Simulation summary

Compound & Space group & System & Method & Result \\
\hline
SnMgNa2Te4 & Pmn2_1 & - & the Wannier-Mott model (on r2SCAN's masses and permittivity) & radius of the exciton by the Wannier-Mott model 11.6 Å; binding energy of the exciton by the Wannier-Mott model 0.122 eV \\
YLiS2 & P3m1 & - & r2SCAN meta-GGA & mean electron effective mass 0.89 electron masses \\
zinc acetylide (ZnC2) & P-6m2 & - & r2SCAN+rVV10 & density 4.51 g/cm³; energy above competing phases 40 meV/atom; cohesive energy 5.66 eV/atom; states at Fermi level 0.09 per eV per atom \\
PtGe2O6 & P-31m & - & r2SCAN meta-GGA & density 8.31 g/cm³; energy above competing phases 77 meV/atom; cohesive energy 4.73 eV/atom \\
Na4GeO4 & P-1 & - & r2SCAN, of the electrons alone, at long wavelengths & refractive index 1.600; birefringence 0.009 \\
CaZn2 & P6/mmm & - & DFT (PBEsol) & net magnetic moment 0.00 μB per atom \\
TiMoB4 & Cmcm & - & r2SCAN meta-GGA & volume 8.6 Å³ per atom \\
rock-salt InN & Fm-3m & - & r2SCAN meta-GGA & lattice thermal conductivity in its best direction at 300 K by the Boltzmann equation in r2SCAN 14.38 W/(m K); free path beyond which half of the heat is carried at 300 K by the Boltzmann equation in r2SCAN 55.1 nm; mean lattice thermal conductivity with one isotope of each element at 300 K by the Boltzmann equation in r2SCAN 14.39 W/(m K); share of the heat-carrying phonons' scattering that is by four-phonon collisions at 300 K by the Boltzmann equation in r2SCAN 9 % \\
UO2(SO3) & P21/m & - & r2SCAN+rVV10 & density 5.64 g/cm³; energy above competing phases 83 meV/atom; cohesive energy 5.70 eV/atom \\
Hg2BOF3 & Pnma & - & r2SCAN+rVV10 & density 7.47 g/cm³; energy above competing phases 7 meV/atom; cohesive energy 3.91 eV/atom \\
BiAcSe & I4/mmm & - & r2SCAN meta-GGA & net magnetic moment 0.00 μB per atom \\
In2MoS2 & P-6m2 & wavelength: 633, thickness: 10 & r2SCAN+rVV10, from the optical spectrum & plasma energy of the free electrons 5.21 eV \\
Re3N & P-6m2 & - & phonons alone in r2SCAN, at 300 K & mean free path of electrons at 300 K in r2SCAN 6.4 nm \\
lithium tetrabromogallate (LiGaBr4) & P2_1/c & - & r2SCAN+rVV10 & formation energy -1.22 eV per atom \\
BiBaCs & P4/nmm & - & r2SCAN+rVV10 & formation energy -0.89 eV per atom \\
AlPtNb6 & Pm-3 & - & r2SCAN meta-GGA & width of the hyperbolic range of photon energy 0.00 eV; chroma C* 2; lightness L* 84; redness a* 1; yellowness b* 1; least plasma energy over polarisations 3.22 eV \\